Calculated properties

According to G0W0@r2SCAN (with r2SCAN's spin-orbit coupling added), olivine-type Mg₂GeSe₄ has a calculated minimum direct band gap (G0W0+SOC) of 3.07 eV and a smallest vertical gap minus band gap by single-shot GW including spin-orbit effects of 0.11 eV.
According to DFT (r2SCAN), Ag16In15AsSe16S16 in C2 has a mean atomic volume of 26.2 A^3/atom.